formula; space group; functional; calculated density [g cm⁻³]; ΔE vs. competing phases [meV atom⁻¹]
MoSb2O6; Fmm2; r²SCAN+U; 5.55; 58